Calculated properties

* trigonal Al$_2$Ta$_3$ZrC$_2$ (P3m1), (11-20) surface, t$_{film}$ = 4.7 Å: DFT-r2SCAN mean nearest-neighbour distance 2.270 Å, film thickness t from the outermost nuclear positions 3.403 Å, minimum nearest-neighbour distance 2.031 Å
* rhombohedral Ga$_4$CoRu$_2$Sc (R-3m), (11-20) surface, t$_{film}$ = 10.6 Å: HSEsol theoretical band gap 0.00 eV
* trigonal Ga$_2$CdSiO$_6$ (P-3m1), neutral vacancy on the cadmium sublattice, supercell size: 40 atoms, reference: pure elements: DFT-PBEsol formation energy 3.91 eV
* Mg6Ga5Al (Immm), (001) surface, 19.2 Å film: DFT-PBEsol (remark: doubtful) mean density of states in a window of roughly ±0.2 eV centred on E$_F$ 0.401 states/eV per atom
* tetragonal ordered Hf$_{0.5}$Ti$_{0.5}$IrCoZn (P-4m2), neutral vacancy on the iridium sublattice, supercell size: 32 atoms, reference: pure elements: DFT-r2SCAN formation energy 2.34 eV
* orthorhombic Al$_2$CoTeO$_8$ (Cmmm), (010) surface, t$_{film}$ = 9.5 Å: DFT-HSE06 theoretical band gap 1.24 eV
* InBiS, sheet: mBEEF E$_{vac}$ − E$_{VBM}$ 5.12 eV
* trigonal Zr$_3$SSe$_4$Te (P3m1), iodine at the sulfur position, 1 of 4 replaced: r2SCAN+D3(BJ) energy of substitution 0.95 eV
* MnNiAl2 (P4/mmm): rVV10 atomic volume 12.6 Å3/atom
* trigonal FeNaO$_6$I (P312), (11-20) surface, t$_{film}$ = 5.0 Å: HISS (remark: doubtful: it includes the strain energy of another functional's geometry) specific surface energy 0.79 J/m^2
* SrCa4S5 (C2/m), (100) surface, 5.8 Å film: DFT (LDA) EA 3.52 eV
* In3P2As (Pm), neutral In-on-As antisite (site 2 of 2), 24-atom cell, from the pure elements: MS2 (remark: doubtful: it includes the strain energy of another functional's geometry) formation energy 2.23 eV
* FeCoSi, (010) film, about 7 Å thick, with Zr for the outermost Co: DFT-PBEsol theoretical band gap 0.00 eV
* Ir3Co4Ag (P2/m), Fe substituting for Co (site 1 of 3), 1 in 16: DFT-PBEsol mean density of states in a window of roughly ±0.4 eV centred on E$_F$ 1.222 states/eV per atom, DOS spin polarization near E$_F$ -29.49 %, total spin moment per cell 31.84 μ_B, maximum local spin moment 2.851 μ_B
* orthorhombic Ru$_5$Nb (Cmmm): PET-OMat-S (machine-learned potential) formation enthalpy -0.02 eV atom⁻¹
* tetragonal Cu$_4$ScY$_5$ (P4/mmm), (110) surface, t$_{film}$ = 4.8 Å: PET-OMat-S (machine-learned potential) specific surface energy 0.82 J/m^2